Calculated properties

Calculations on AlCpI2 adsorbed on Al-terminated NiAl(100) with detailed balance with unit sticking on r²SCAN+rVV10//rev-vdW-DF2 (remark: the same calculation in rev-vdW-DF2 missed its lab check on binding energies; an adsorbate's ring lies on the surface, and has nearly left its metal) yield a log₁₀ of the desorption rate coefficient in s⁻¹ at 200 °C of -17.7, a log₁₀ of the desorption rate coefficient in s⁻¹ at 300 °C of -11.2 and a log₁₀ of the desorption rate coefficient in s⁻¹ at 400 °C of -6.7.
Calculations on AlCl2I adsorbed on Al-terminated D023-ZrAl3(110) with detailed balance with unit sticking on RPBE//rev-vdW-DF2 (remark: the same calculation in rev-vdW-DF2 missed its lab check on binding energies) yield a log₁₀ of the desorption rate coefficient in s⁻¹ at 200 °C of 2.7, a log₁₀ of the desorption rate coefficient in s⁻¹ at 300 °C of 5.2 and a log₁₀ of the desorption rate coefficient in s⁻¹ at 400 °C of 6.9.
With detailed balance with unit sticking on optB88-vdW//rev-vdW-DF2, we obtain for Al(CH₂CHCH₂)(CH₃)₂ on the Al-terminated (10-11) surface of Ni₂Al₃ (remark: the same calculation in rev-vdW-DF2 missed its lab check on binding energies) a log₁₀ of the desorption rate coefficient in s⁻¹ at 200 °C of -5.2, a log₁₀ of the desorption rate coefficient in s⁻¹ at 300 °C of -1.0 and a log₁₀ of the desorption rate coefficient in s⁻¹ at 400 °C of 1.9.